First-principles data

With r2SCAN + SOC, we obtain for Rb2SbClF6 in #12 a r2SCAN band gap with spin-orbit coupling of 2.98 eV.